DFT results

When substitutional As on the O site (As(O)) (site 2 of 2) in Mn3B2O6 (space group Pnnm) (1 of 24 replaced) is calculated with LDA (remark: not the ground state; doubtful: it includes the strain energy of another functional's geometry), the substitutional energy is 6.14 eV. We ran r2SCAN on substitutional In on the Cd site (In(Cd)) in Cd2GeAs4 (space group Pnma) (1 of 8 replaced) (remark: doubtful) and found that its substitutional energy is 0.49 eV. When In substituting for Ni in B2 NiAl (space group Pm-3m) (1 in 16) is calculated with MACE-MPA-0 (machine-learned potential), the substitutional energy is 3.35 eV. When Bi substituting for Al in B2 RhAl (space group Pm-3m) (1 in 16) is calculated with PBEsol, the substitutional energy is 4.62 eV.